Computed values

Compound & Symmetry & Theory & Remark & Result \\
\hline
Sn2GeSTe2 & P3m1 & GGA-PBEsol & - & Voigt–Reuss–Hill shear modulus 27.66 GPa; isotropic Young's modulus in the Voigt–Reuss–Hill (VRH) scheme 68.60 GPa; C11 90.42 GPa; C12 25.57 GPa; C13 30.12 GPa \\
Si3Ge2C3 & Fmm2 & PET-OMat-S (machine-learned potential) & - & Voigt–Reuss–Hill shear modulus 113.8 GPa; isotropic Young's modulus in the Voigt–Reuss–Hill (VRH) scheme 271.6 GPa; excess enthalpy over a mechanical mixture of P-4m2 Si3Ge and P-4m2 GeC3 -144.1 meV atom⁻¹ \\
intermetallic EuLu3Hg2Cd2 & P-4m2 & MACE-MPA-0 (machine-learned potential) & - & Voigt–Reuss–Hill shear modulus 26.52 GPa; isotropic Young's modulus in the Voigt–Reuss–Hill (VRH) scheme 68.51 GPa; ω_max(Γ) of the simulation cell 103.7 cm⁻¹; excess enthalpy over a mechanical mixture of Fm-3m Eu2HgCd and Fm-3m Lu2HgCd 19.75 meV atom⁻¹; ν_H 0.292; longitudinal acoustic velocity (polycrystalline average) 2.925 km/s \\
aluminum gallium sulfide AlGaS3 & R3c & PET-OMat-S (machine-learned potential) & - & Voigt–Reuss–Hill shear modulus 37.68 GPa; isotropic Young's modulus in the Voigt–Reuss–Hill (VRH) scheme 99.10 GPa; C11 153.7 GPa; C12 69.43 GPa; C13 51.06 GPa; C33 154.2 GPa \\
intermetallic K2Pb7 & P-3m1 & PET-OMAD-S (machine-learned potential) & doubtful: it relaxed to a cell whose proportions differ from the given one's by over 8% & Voigt–Reuss–Hill shear modulus 5.25 GPa; isotropic Young's modulus in the Voigt–Reuss–Hill (VRH) scheme 14.66 GPa; C11 36.04 GPa; C12 18.35 GPa; C13 20.11 GPa; C33 26.52 GPa \\
SnSiGeO6 & P1 & GGA-PBE & - & Voigt–Reuss–Hill shear modulus 20.13 GPa; isotropic Young's modulus in the Voigt–Reuss–Hill (VRH) scheme 49.43 GPa; ω_max(Γ) of the simulation cell 969.4 cm⁻¹; excess enthalpy over a mechanical mixture of C2 SnGe2O6 and C2 SnSi2O6 5.133 meV atom⁻¹; ν_H 0.228; longitudinal acoustic velocity (polycrystalline average) 3.864 km/s \\
Sn3Ge3Si2 & Fmm2 & GFN1-xTB (tight binding) & - & Voigt–Reuss–Hill shear modulus 25.22 GPa; isotropic Young's modulus in the Voigt–Reuss–Hill (VRH) scheme 67.47 GPa; ω_max(Γ) of the simulation cell 348.8 cm⁻¹; excess enthalpy over a mechanical mixture of P-4m2 Ge3Si and P-4m2 Sn3Si -156.6 meV atom⁻¹; ν_H 0.338; Vickers hardness (empirical model) 3.809 GPa \\
InGaAlPAs2 & Pm & PET-MAD-S 1.6 (machine-learned potential) & - & Voigt–Reuss–Hill shear modulus 36.55 GPa; isotropic Young's modulus in the Voigt–Reuss–Hill (VRH) scheme 92.50 GPa; ω_max(Γ) of the simulation cell 405.8 cm⁻¹; excess enthalpy over a mechanical mixture of Pm Ga2AlPAs2 and Pm In2AlPAs2 4.132 meV atom⁻¹ \\
SnSi2HfO8 & Pmmm & MACE-MPA-0 (machine-learned potential) & - & Voigt–Reuss–Hill shear modulus 127.3 GPa; isotropic Young's modulus in the Voigt–Reuss–Hill (VRH) scheme 321.8 GPa; ω_max(Γ) of the simulation cell 822.0 cm⁻¹; excess enthalpy over a mechanical mixture of Pmmm Sn3HfO8 and Pmmm Si3HfO8 22.29 meV atom⁻¹ \\
TiGeN2O & Cm & MACE-MPA-0 (machine-learned potential) & - & Voigt–Reuss–Hill shear modulus 46.26 GPa; isotropic Young's modulus in the Voigt–Reuss–Hill (VRH) scheme 116.3 GPa; ν_H 0.257 \\
YRe2GeC & Cmcm & PET-MAD-S 1.6 (machine-learned potential) & - & Voigt–Reuss–Hill shear modulus 68.12 GPa; isotropic Young's modulus in the Voigt–Reuss–Hill (VRH) scheme 182.6 GPa; ω_max(Γ) of the simulation cell 788.8 cm⁻¹; ν_H 0.340; longitudinal acoustic velocity (polycrystalline average) 4.966 km/s; transverse elastic wave velocity in the polycrystal 2.445 km/s \\
magnesium zinc cadmium oxide Mg3Zn2CdO6 & Pm & MACE-MPA-0 (machine-learned potential) & - & Voigt–Reuss–Hill shear modulus 37.37 GPa; isotropic Young's modulus in the Voigt–Reuss–Hill (VRH) scheme 100.6 GPa; ω_max(Γ) of the simulation cell 560.1 cm⁻¹; excess enthalpy over a mechanical mixture of Pm MgZnO2 and Pm MgCdO2 5.785 meV atom⁻¹; ν_H 0.345; longitudinal acoustic velocity (polycrystalline average) 6.002 km/s \\
potassium lead phosphide K2Pb3P & R-3m & PET-OMat-S (machine-learned potential) & doubtful: it relaxed to a cell whose proportions differ from the given one's by over 8% & Voigt–Reuss–Hill shear modulus 12.38 GPa; isotropic Young's modulus in the Voigt–Reuss–Hill (VRH) scheme 31.98 GPa; ω_max(Γ) of the simulation cell 122.9 cm⁻¹; excess enthalpy over a mechanical mixture of Fd-3m KPb2 and Fd-3m KP2 25.43 meV atom⁻¹; ν_H 0.291; longitudinal acoustic velocity (polycrystalline average) 2.624 km/s \\
intermetallic PtNiCu2 & Pmm2 & MACE-MPA-0 (machine-learned potential) & - & Voigt–Reuss–Hill shear modulus 62.90 GPa; isotropic Young's modulus in the Voigt–Reuss–Hill (VRH) scheme 167.8 GPa; ν_H 0.334; longitudinal acoustic velocity (polycrystalline average) 4.507 km/s; transverse elastic wave velocity in the polycrystal 2.251 km/s; Debye characteristic temperature from elastic data 321.9 K \\
intermetallic CoAl6 & Immm & PET-OMat-S (machine-learned potential) & - & Voigt–Reuss–Hill shear modulus 34.85 GPa; isotropic Young's modulus in the Voigt–Reuss–Hill (VRH) scheme 93.16 GPa; ν_H 0.337; longitudinal acoustic velocity (polycrystalline average) 6.351 km/s; transverse elastic wave velocity in the polycrystal 3.152 km/s; Debye characteristic temperature from elastic data 427.7 K \\
intermetallic Hf4PdCd & C2/m & PET-MAD-S 1.6 (machine-learned potential) & - & Voigt–Reuss–Hill shear modulus 45.82 GPa; isotropic Young's modulus in the Voigt–Reuss–Hill (VRH) scheme 120.9 GPa \\